Y₄GeSb₂Te [P2/m] by r2SCAN+rVV10 → imaginary dielectric function ε_2 (interband only) at 3 eV 9.0, imaginary dielectric function ε_2 (interband only) at 5 eV 9.7
Y₂IrPdC [P4/mmm] by r²SCAN → imaginary dielectric function ε_2 (interband only) at 3 eV 9.2, imaginary dielectric function ε_2 (interband only) at 5 eV 7.2
CaAuZn₂Al [Imm2] by r²SCAN → imaginary dielectric function ε_2 (interband only) at 0.5 eV 56, imaginary dielectric function ε_2 (interband only) at 0.75 eV 26, imaginary dielectric function ε_2 (interband only) at 1 eV 26, imaginary dielectric function ε_2 (interband only) at 1.25 eV 23, imaginary dielectric function ε_2 (interband only) at 1.5 eV 19, imaginary dielectric function ε_2 (interband only) at 2 eV 15
Ca₂Au₇In [P-4m2] by r²SCAN → imaginary dielectric function ε_2 (interband only) at 3 eV 7.0, imaginary dielectric function ε_2 (interband only) at 5 eV 5.4
Mg4Ir7Sb6 [Im-3m] by r²SCAN → imaginary dielectric function ε_2 (interband only) at 3 eV 17, imaginary dielectric function ε_2 (interband only) at 5 eV 9.9
V₄FeRh [P4/mmm] by r²SCAN → imaginary dielectric function ε_2 (interband only) at 3 eV 22, imaginary dielectric function ε_2 (interband only) at 5 eV 10
La₃Ge₂Cl [Immm] by r²SCAN → imaginary dielectric function ε_2 (interband only) at 0.5 eV 28, imaginary dielectric function ε_2 (interband only) at 0.75 eV 20, imaginary dielectric function ε_2 (interband only) at 1 eV 16, imaginary dielectric function ε_2 (interband only) at 1.25 eV 13, imaginary dielectric function ε_2 (interband only) at 1.5 eV 11, imaginary dielectric function ε_2 (interband only) at 2 eV 8.8
Y4Rh2Pd [R-3m] by r²SCAN → imaginary dielectric function ε_2 (interband only) at 3 eV 8.9, imaginary dielectric function ε_2 (interband only) at 5 eV 9.5
HfWCr₄ [F-43m] by r²SCAN → imaginary dielectric function ε_2 (interband only) at 0.5 eV 51, imaginary dielectric function ε_2 (interband only) at 0.75 eV 30, imaginary dielectric function ε_2 (interband only) at 1 eV 24, imaginary dielectric function ε_2 (interband only) at 1.25 eV 28, imaginary dielectric function ε_2 (interband only) at 1.5 eV 38, imaginary dielectric function ε_2 (interband only) at 2 eV 48
Rh4Pt2In2B [I4/mmm] by r²SCAN → imaginary dielectric function ε_2 (interband only) at 3 eV 12, imaginary dielectric function ε_2 (interband only) at 5 eV 7.8
Y₅In₃ [P6₃/mcm] by r²SCAN → imaginary dielectric function ε_2 (interband only) at 0.5 eV 49, imaginary dielectric function ε_2 (interband only) at 0.75 eV 30, imaginary dielectric function ε_2 (interband only) at 1 eV 26, imaginary dielectric function ε_2 (interband only) at 1.25 eV 22, imaginary dielectric function ε_2 (interband only) at 1.5 eV 22, imaginary dielectric function ε_2 (interband only) at 2 eV 16
PdAu₂Sn₃ [R-3c] by r²SCAN → imaginary dielectric function ε_2 (interband only) at 3 eV 7.8, imaginary dielectric function ε_2 (interband only) at 5 eV 4.3
Zr3Pt4Zn2 [C2/m] by r²SCAN → imaginary dielectric function ε_2 (interband only) at 0.5 eV 58, imaginary dielectric function ε_2 (interband only) at 0.75 eV 53, imaginary dielectric function ε_2 (interband only) at 1 eV 39, imaginary dielectric function ε_2 (interband only) at 1.25 eV 31, imaginary dielectric function ε_2 (interband only) at 1.5 eV 25, imaginary dielectric function ε_2 (interband only) at 2 eV 18
TmRu2Si2 [I4/mmm] by r²SCAN → imaginary dielectric function ε_2 (interband only) at 0.5 eV 36, imaginary dielectric function ε_2 (interband only) at 0.75 eV 31, imaginary dielectric function ε_2 (interband only) at 1 eV 23, imaginary dielectric function ε_2 (interband only) at 1.25 eV 16, imaginary dielectric function ε_2 (interband only) at 1.5 eV 9.8, imaginary dielectric function ε_2 (interband only) at 2 eV 15
PtPb₄ [P4/nbm] by r²SCAN → imaginary dielectric function ε_2 (interband only) at 3 eV 14, imaginary dielectric function ε_2 (interband only) at 5 eV 5.9
BaAgAuSb₂ [I-4m2] by r2SCAN+rVV10 → imaginary dielectric function ε_2 (interband only) at 3 eV 14, imaginary dielectric function ε_2 (interband only) at 5 eV 5.1